Computed values

clean Ru(0001) vs. SiOCH modelled as methylated a-SiO2 with 2.8 Si-CH3/nm² and 1.4 OH/nm², initial uptake of tricarbonyl(trimethylenemethane)ruthenium after the inhibitor acetic acid (100 Pa; a layer with a one-molecule gap in each cell wherever it stays, which leaves SiOCH with none), 10 Pa precursor partial pressure by transition-state theory on rev-vdW-DF2//r2SCAN+rVV10 (no better than guessing on published processes) (remark: this method missed its lab check on sticking probabilities; first steps on ideal surfaces, not a film's selectivity; one patch of a glass that a learned potential made; the slab may have a lower form; this approach missed its lab check on selectivity; uptake on Ru(0001) is rough; uptake on SiOCH may be too low) → log10 of the uptake rate on Ru(0001) over that on SiOCH (150 °C) -15.2